| Crystal | Case | Method | Remark | Result |
|---|---|---|---|---|
| isolated neutral Mn–Sb atom pair | lowest potential curve found, separated-atom asymptote set to zero | scalar-relativistic r2SCAN | not checked against measurements | interaction energy ΔE_int at 1.3 Å 46.12 eV; interaction energy ΔE_int at 1.4 Å 29.83 eV; interaction energy ΔE_int at 1.5 Å 19.31 eV; interaction energy ΔE_int at 1.6 Å 12.40 eV; interaction energy ΔE_int at 1.8 Å 4.233 eV; interaction energy ΔE_int at 2 Å 0.529 eV |
| isolated neutral Mg–Ru atom pair | lowest potential curve found, separated-atom asymptote set to zero | scalar-relativistic r2SCAN | not checked against measurements | interaction energy ΔE_int at 0.5 Å 1026.5 eV; interaction energy ΔE_int at 0.6 Å 574.5 eV; interaction energy ΔE_int at 0.7 Å 346.9 eV; interaction energy ΔE_int at 0.8 Å 220.6 eV; interaction energy ΔE_int at 0.9 Å 141.9 eV; interaction energy ΔE_int at 1 Å 90.94 eV |
| an isolated pair of neutral Cr and Ta atoms | lowest electronic state found, relative to the separate atoms | scalar-relativistic r2SCAN | not checked against measurements | interaction energy ΔE_int at 0.3 Å 9699.2 eV; interaction energy ΔE_int at 0.35 Å 6451.9 eV; interaction energy ΔE_int at 0.4 Å 4380.1 eV; interaction energy ΔE_int at 0.45 Å 3041.8 eV; interaction energy ΔE_int at 0.5 Å 2168.4 eV; interaction energy ΔE_int at 0.6 Å 1169.9 eV |
| isolated neutral Sn–Ir atom pair | lowest potential curve found, separated-atom asymptote set to zero | scalar-relativistic r2SCAN | not checked against measurements | interaction energy ΔE_int at 0.9 Å 477.7 eV; interaction energy ΔE_int at 1 Å 302.0 eV |
| isolated neutral S–Cs atom pair | lowest potential curve found, separated-atom asymptote set to zero | scalar-relativistic MP2 | not checked against measurements | interaction energy ΔE_int at 1.5 Å 23.89 eV; interaction energy ΔE_int at 1.6 Å 15.72 eV; interaction energy ΔE_int at 1.8 Å 6.385 eV; interaction energy ΔE_int at 2 Å 1.750 eV; interaction energy ΔE_int at 2.2 Å -0.603 eV; interaction energy ΔE_int at 2.4 Å -1.799 eV |
| isolated neutral S–Kr atom pair | lowest potential curve found, separated-atom asymptote set to zero | scalar-relativistic PBE0 | not checked against measurements | interaction energy ΔE_int at 1.8 Å 3.596 eV; interaction energy ΔE_int at 2 Å 1.680 eV; interaction energy ΔE_int at 2.2 Å 1.096 eV; interaction energy ΔE_int at 2.4 Å 0.960 eV; interaction energy ΔE_int at 2.6 Å 0.466 eV; interaction energy ΔE_int at 2.8 Å 0.218 eV |
| isolated neutral Mg–Ge atom pair | lowest potential curve found, separated-atom asymptote set to zero | scalar-relativistic MP2 | not checked against measurements | interaction energy ΔE_int at 0.5 Å 768.2 eV; interaction energy ΔE_int at 0.6 Å 453.9 eV; interaction energy ΔE_int at 0.7 Å 270.1 eV; interaction energy ΔE_int at 0.8 Å 160.5 eV; interaction energy ΔE_int at 0.9 Å 98.43 eV; interaction energy ΔE_int at 1 Å 62.94 eV |
| isolated neutral Kr–Ag atom pair | lowest potential curve found, separated-atom asymptote set to zero | scalar-relativistic PBE0 | not checked against measurements | interaction energy ΔE_int at 0.3 Å 10181.4 eV; interaction energy ΔE_int at 0.35 Å 6890.5 eV; interaction energy ΔE_int at 0.4 Å 4894.6 eV; interaction energy ΔE_int at 0.45 Å 3449.2 eV; interaction energy ΔE_int at 0.5 Å 2477.1 eV; interaction energy ΔE_int at 0.6 Å 1388.9 eV |
| isolated neutral H–Sn atom pair | lowest potential curve found, separated-atom asymptote set to zero | scalar-relativistic LDA | not checked against measurements | interaction energy ΔE_int at 1.2 Å 1.258 eV; interaction energy ΔE_int at 1.3 Å -0.585 eV; interaction energy ΔE_int at 1.4 Å -1.751 eV |
| an isolated pair of neutral Se and Tl atoms | lowest electronic state found, relative to the separate atoms | scalar-relativistic CCSD(T) | not checked against measurements; lacks spin-orbit coupling, which matters here | interaction energy ΔE_int at 1.8 Å 4.550 eV; interaction energy ΔE_int at 2 Å -0.043 eV; interaction energy ΔE_int at 2.2 Å -1.868 eV |
| an isolated pair of neutral La and Ir atoms | lowest electronic state found, relative to the separate atoms | scalar-relativistic Hartree-Fock | not checked against measurements | interaction energy ΔE_int at 0.4 Å 9064.9 eV; interaction energy ΔE_int at 0.45 Å 6322.4 eV; interaction energy ΔE_int at 0.5 Å 4563.2 eV; interaction energy ΔE_int at 0.6 Å 2524.7 eV; interaction energy ΔE_int at 0.7 Å 1451.5 eV; interaction energy ΔE_int at 0.8 Å 870.3 eV |
| isolated neutral Ni–Zn atom pair | lowest potential curve found, separated-atom asymptote set to zero | scalar-relativistic r2SCAN | not checked against measurements | interaction energy ΔE_int at 0.6 Å 691.5 eV; interaction energy ΔE_int at 0.7 Å 410.2 eV; interaction energy ΔE_int at 0.8 Å 246.9 eV; interaction energy ΔE_int at 0.9 Å 148.1 eV; interaction energy ΔE_int at 1 Å 90.26 eV; interaction energy ΔE_int at 1.1 Å 55.49 eV |
| isolated neutral Zn–Hf atom pair | lowest potential curve found, separated-atom asymptote set to zero | scalar-relativistic LDA | not checked against measurements | interaction energy ΔE_int at 0.35 Å 7628.1 eV; interaction energy ΔE_int at 0.4 Å 5127.8 eV; interaction energy ΔE_int at 0.45 Å 3574.3 eV; interaction energy ΔE_int at 0.5 Å 2560.6 eV; interaction energy ΔE_int at 0.6 Å 1369.4 eV; interaction energy ΔE_int at 0.7 Å 743.1 eV |
| isolated neutral Os–Bi atom pair | lowest potential curve found, separated-atom asymptote set to zero | scalar-relativistic LDA | not checked against measurements | interaction energy ΔE_int at 0.45 Å 8190.6 eV; interaction energy ΔE_int at 0.5 Å 5687.1 eV; interaction energy ΔE_int at 0.6 Å 2968.6 eV; interaction energy ΔE_int at 0.7 Å 1666.4 eV; interaction energy ΔE_int at 0.8 Å 976.6 eV; interaction energy ΔE_int at 0.9 Å 592.9 eV |
| isolated neutral Mg–Al atom pair | lowest potential curve found, separated-atom asymptote set to zero | scalar-relativistic ωB97M-V | not checked against measurements | interaction energy ΔE_int at 0.35 Å 1040.4 eV; interaction energy ΔE_int at 0.4 Å 753.2 eV; interaction energy ΔE_int at 0.45 Å 568.9 eV; interaction energy ΔE_int at 0.5 Å 447.3 eV; interaction energy ΔE_int at 0.6 Å 282.3 eV; interaction energy ΔE_int at 0.7 Å 166.3 eV |
| isolated neutral Mg–Xe atom pair | lowest potential curve found, separated-atom asymptote set to zero | scalar-relativistic CCSD(T) | not checked against measurements | interaction energy ΔE_int at 0.2 Å 11288.6 eV; interaction energy ΔE_int at 0.25 Å 6971.5 eV; interaction energy ΔE_int at 0.3 Å 4648.8 eV; interaction energy ΔE_int at 0.35 Å 3236.3 eV; interaction energy ΔE_int at 0.4 Å 2291.1 eV; interaction energy ΔE_int at 0.45 Å 1661.8 eV |